KTlCdBr6 (space group P312, No. 149) / r²SCAN+rVV10 / distance to the next valence band: 0.00 eV
Ca3PdPt2 (space group Cmmm, No. 65) / DFT (r2SCAN) / width of hyperbolic range: 0.00 eV / mean interband ε2 from 800 to 2500 nm: 45
ScTaS4 (space group C2/m) / r²SCAN+rVV10 / mean Bader basin volume (Sc): 9.8 Å³ / mean Bader basin volume (Ta): 11.8 Å³ / mean Bader basin volume (S): 26.4 Å³
Pt2AuIn2 (space group Immm, No. 71) / DFT (r2SCAN) / permittivity at 633 nm (ε1): -1.4 / permittivity at 633 nm (ε2): 10
SrCaPd5Ge2 (space group P4/mmm) / DFT (r2SCAN) / interband ε2 (3 eV): 7.3 / interband ε2 (5 eV): 5.6
Cu3Cr2O8 (space group P-1, No. 2) / r²SCAN+U / energy above hull: 57 meV/atom / density: 4.58 g/cm³
Y2MgNi2 (space group Cmmm, No. 65) / DFT (r2SCAN) / absorption of a small sphere in water (400 to 700 nm): 21 μm²/μm³ / absorption of a small sphere in water (700 to 1350 nm): 5.6 μm²/μm³
Nb2MnSi2 (space group P4/mbm, No. 127) / DFT (r2SCAN) / quadrupole coupling size (Mn): 2.89 MHz / highest NQR line (Mn): 0.867 MHz / field gradient Vzz (Si): -1.69 ×10²¹ V/m² / field gradient's asymmetry (Si): 0.70
CaAs2O6 (space group P63/mcm) / DFT (r2SCAN) / bulk over shear modulus: 2.06 / longitudinal sound speed: 6.93 km/s / transverse sound speed: 3.76 km/s / mean sound speed: 4.20 km/s / Debye temperature: 553 K / minimum lattice thermal conductivity: 1.6 W/(m K)
Y6Ni2Ru (space group Immm, No. 71) / DFT (r2SCAN) / interband ε2 (0.5 eV): 68 / interband ε2 (0.75 eV): 39 / interband ε2 (1 eV): 26 / interband ε2 (1.25 eV): 23 / interband ε2 (1.5 eV): 26 / interband ε2 (2 eV): 21
Sc4GaBiN (space group Cmcm, No. 63) / DFT (r2SCAN) / quadrupole coupling size (Bi): 95.8 MHz / highest NQR line (Bi): 15.7 MHz / field gradient Vzz (N): 2.11 ×10²¹ V/m² / field gradient's asymmetry (N): 0.02 / quadrupole coupling size (N): 1.04 MHz / highest NQR line (N): 0.787 MHz
Rb3YNb2O8 (space group P-3m1, No. 164) / DFT (r2SCAN) / electron mass (in the ab plane): 0.90 m_e / electron mass (along c): 2.1 m_e
K2ZnSiSe4 (space group Fddd, No. 70) / r²SCAN+rVV10 / electrons per atom (filled shells, K 3p): 6.0 / band centre from the valence band top (filled shells, K 3p): -13.43 eV / electrons per atom (filled shells, Zn 3d): 10 / band centre from the valence band top (filled shells, Zn 3d): -6.26 eV / electrons per atom (filled shells, Si 3p): 2.4 / electrons per atom (filled shells, Se 4p): 4.9
Tb3Ni13B2 (space group P6/mmm, No. 191) / DFT (r2SCAN) / colour CIELAB (L*): 83 / colour CIELAB (a*): -1 / colour CIELAB (b*): 3 / colour CIELAB (C*): 3
Rb3Al2Bi3 (space group Cmcm, No. 63) / r²SCAN+rVV10 / theoretical least direct gap with spin-orbit coupling: 0.62 eV
VRh (space group Cmmm, No. 65) / r²SCAN with spin–orbit coupling / orbital moments (spins along b, V): -0.002 μB / orbital moments (spins along c, V): -0.001 μB
CsCd2Cl5 (space group Cmcm, No. 63) / r²SCAN with spin–orbit coupling / valence spin splitting: 0.00 meV / valence spin splitting coefficient α: 0.00 eV Å / conduction spin splitting: 0.00 meV / conduction spin splitting coefficient α: 0.00 eV Å
SrMgZn2 (space group P63/mmc, No. 194) / DFT (r2SCAN) / interband ε2 (0.5 eV): 77 / interband ε2 (0.75 eV): 39 / interband ε2 (1 eV): 22 / interband ε2 (1.25 eV): 17 / interband ε2 (1.5 eV): 14 / interband ε2 (2 eV): 8.6
TiMnIrSi (space group F-43m, No. 216) / DFT (r2SCAN) / formation energy: -0.7 eV/atom
TlLu(CO3)2 (space group C2/c, No. 15) / DFT (r2SCAN) / theoretical band gap: 4.8 eV
marsturite (NaCaMn3Si5O14(OH)) / r²SCAN+U / electrons per atom (filled shells, O 2p): 5.2 / band centre from the valence band top (filled shells, O 2p): -4.29 eV
Ta6CrRh (space group I4/mmm, No. 139) / DFT (r2SCAN) / field gradient Vzz (Cr): -6.43 ×10²¹ V/m² / field gradient's asymmetry (Cr): 0.00 / quadrupole coupling size (Cr): 23.3 MHz / highest NQR line (Cr): 11.7 MHz / field gradient Vzz (Rh): 0.88 ×10²¹ V/m² / field gradient's asymmetry (Rh): 0.00
Ba5Si6 (space group Cmmm, No. 65) / DFT (r2SCAN) / electrons per atom (filled shells, Ba 5p): 6.0 / band centre from the Fermi level (filled shells, Ba 5p): -14.07 eV / electrons per atom (filled shells, Si 3p): 3.5 / band centre from the Fermi level (filled shells, Si 3p): -2.81 eV
Zr4CNS2 (space group P-3m1) / DFT (r2SCAN) / volume: 15 Å³/atom